Task: estimate the r²SCAN+U result for Mn2AgLiCl6 (R3, rhombohedral).
Answer: first-neighbor distance r(Mn–Cl) 2.52 angstrom, first-neighbor distance r(Li–Cl) 2.54 angstrom and first-neighbor distance r(Ag–Cl) 2.60 angstrom

Task: estimate the DFT (r2SCAN) result for In5Cu3La2 (Ibam, orthorhombic).
Answer: first-neighbor distance r(Cu–In) 2.55 angstrom and first-neighbor distance r(La–In) 3.27 angstrom

Q: What does r²SCAN+U+rVV10 give for Ti2FrBr7 (P21/m, monoclinic)?
A: The first-neighbor distance r(Ti–Br) is 2.43 angstrom and the first-neighbor distance r(Fr–Br) is 3.77 angstrom.

Task: estimate the DFT (r2SCAN) result for Mg3Ir5B2 (P4/mbm).
Answer: first-neighbor distance r(Ir–B) 2.14 angstrom, first-neighbor distance r(Mg–Ir) 2.63 angstrom and first-neighbor distance r(Mg–B) 2.64 angstrom

Q: What does r²SCAN+rVV10 give for Ag2K3Br7 (I4/mmm, tetragonal)?
A: The first-neighbor distance r(Ag–Br) is 2.65 angstrom and the first-neighbor distance r(K–Br) is 3.22 angstrom.

Task: estimate the r²SCAN+rVV10 result for RhAc2Br (R-3m, rhombohedral).
Answer: first-neighbor distance r(Ac–Rh) 2.96 angstrom and first-neighbor distance r(Ac–Br) 3.51 angstrom

Q: What does r²SCAN+rVV10 give for indium(II) sulfide (InS) (Immm, orthorhombic)?
A: The first-neighbor distance r(In–S) is 2.52 angstrom.

Task: estimate the r²SCAN+U+rVV10 result for Rb2Fe2Br7 (P1).
Answer: first-neighbor distance r(Fe–Br) 2.34 angstrom and first-neighbor distance r(Rb–Br) 3.36 angstrom

Q: What does r²SCAN+rVV10 give for beta-triniobium octabromide?
A: The first-neighbor distance r(Nb–Br) is 2.57 angstrom.

Q: What does r²SCAN+rVV10 give for LiHI (Immm, orthorhombic)?
A: The minimum H–H interatomic distance is 0.75 angstrom and the first-neighbor distance r(Li–I) is 2.76 angstrom.

Task: estimate the DFT (r2SCAN) result for Pt2FeTi (P4/mmm, tetragonal).
Answer: first-neighbor distance r(Fe–Pt) 2.72 angstrom and first-neighbor distance r(Ti–Pt) 2.72 angstrom

Task: estimate the r²SCAN+rVV10 result for Nb2TiTe6 (C2/m, monoclinic).
Answer: first-neighbor distance r(Ti–Te) 2.75 angstrom and first-neighbor distance r(Nb–Te) 2.76 angstrom